Crystal & Symmetry & System & Theory & Remark & Result \\
\hline
SiC & F-43m & recoiling C atom, bonded to 4 Si, 184-atom cell at 0 K, kicked along [0.32 -0.48 1], 26° from pointing at a bonded neighbour, on a line that passes 0.8 Å from the Si atom 1.7 Å ahead, one trajectory after a recoil of 39.1 eV & HSE06 on r2SCAN geometries & not checked against measurements & potential energy over the perfect crystal's (at the trajectory's highest frame) 29.54 eV \\
TaN & P-6m2 & B migration by the interstitial mechanism, at rest B takes a site of N and pushes that atom out, in the fastest direction, within the (001) plane & RPBE + harmonic transition-state theory on rescaled r2SCAN geometries and vibrations & not checked against measurements; the path seems to pass a lower site, so the real barrier is higher; most of the impurity would be trapped at vacancies, so a measured diffusivity would be lower; reaching this path from the most stable site may cost more & log10 of the diffusivity in m²/s (100 °C) -15.1; log10 of the diffusivity in m²/s (400 °C) -11.4; log10 of the diffusivity in m²/s (800 °C) -9.7; activation energy of diffusion (Arrhenius slope at 400 °C) 0.62 eV; log10 of the diffusion prefactor D0 in m²/s (400 °C) -6.8 \\
Al(C$_{2}$H$_{5}$)F$_{2}$ on the Al/Ir-terminated (110) surface of IrAl & - & - & detailed balance with unit sticking on RPBE//rev-vdW-DF2 & the same calculation in rev-vdW-DF2 missed its lab check on binding energies & log10 of the desorption rate constant in s⁻¹ (200 °C) 5.3; log10 of the desorption rate constant in s⁻¹ (300 °C) 7.5; log10 of the desorption rate constant in s⁻¹ (400 °C) 9.1 \\
Ir(111) surface carrying 11.8 adsorbed iodine atoms per nm², with no termination before adsorption & - & removal of one surface atom as IrI3(g), 0.76 nm² cell & RPBE//r2SCAN+rVV10 & not checked against measurements; a rebuilt layer, which a real surface needn't reach; an upper bound & removal energy (at the easiest site found, with any ligands taken from the surface) 1.49 eV \\
amorphous InGaZnO4 with 6.9 OH per nm² & - & reaction O-InMe(dmp)* + H2O → O-In(OH)(dmp)* + CH4 (co-reactant's ligand exchange; following O-H* + InMe2(dmp) → O-InMe(dmp)* + CH4; the grafted In is bonded to two O of the surface; dmp = 3-dimethylaminopropyl), 1.16 nm² cell & r2SCAN+rVV10 & one patch of a glass that a learned potential made & highest occupied level of the slab (after the step, with any gaseous product gone, relative to vacuum) -5.58 eV; lowest unoccupied level of the slab (after the step, with any gaseous product gone, relative to vacuum) -3.80 eV; change in the cell's outward dipole (after the step, with any gaseous product gone, from the surface before the step) -0.22 e Å \\
the Σ29 (520)[001] symmetric tilt grain boundary in fcc Rh & - & - & LAK + Landauer transport & the same calculation in r2SCAN missed its lab check & specific resistance 0.460 fΩ m²; mean electron reflection probability 52.3 %; Landauer conductance per area 1.136 ×10¹⁵ S/m² \\
SiH$_{2}$F$_{2}$ on Si-terminated tetragonal MoSi$_{2}$(112) & - & - & RPBE//rev-vdW-DF2 & the same calculation in rev-vdW-DF2 missed its lab check & adsorption energy (negative if bound) 0.09 eV; formation energy (against HF(g), SiH4(g) and H2(g)) -2.13 eV \\
bare W(110) & - & reaction Mo(CO)6 → Mo(CO)5* + CO* at a full inhibitor layer of bis(dimethylamino)dimethylsilane (bound by SiMe2(NMe2)2 → SiC4H12N* + C2H6N*; 1.3 per nm²), 1.48 nm² cell, gas at 10 Pa & transition-state theory on optB88-vdW//r2SCAN+rVV10 & not checked against measurements; from a constrained structure, not a true saddle; other bonds change too; the inhibitors move aside, over an unknown barrier; the rate leaves out the wait in a deeper state, so may be far too fast; the top may be a constrained point on the way into the layer; with estimated vibrations & Arrhenius activation energy of the reaction from the adsorbed state (250 °C) 0.49 eV; log10 of the rate constant of the reaction from the adsorbed state in s⁻¹ (250 °C) 5.6; log10 of the reverse rate constant in s⁻¹ (250 °C) -4.7; log10 of the reaction probability per collision (250 °C) -6.6 \\